Computed values

Formula & Space group & Case & Functional & Result \\
\hline
(001) Sr$_{3}$Ga$_{2}$As$_{4}$ surface & C2/c & - & r2SCAN+rVV10 & E$_{surf}$ 0.72 J/m^2 \\
SrBe$_{2}$N$_{2}$ & I4/mcm & neutral V$_{\mathrm{N}}$, in the nitrogen-rich limit & r2SCAN+rVV10 & formation enthalpy 5.07 eV \\
MoB$_{4}$ & Immm & - & r2SCAN+rVV10 & net magnetization 0.00 Bohr magnetons per atom \\
Zn$_{16}$Ge$_{15}$SiAs$_{8}$P$_{24}$ & P1 & - & r2SCANh & calculated band gap in the presence of spin-orbit coupling 1.82 eV; crystal density 4.46 g/cc; energy above the lowest-energy combination of other phases 4 meV per atom \\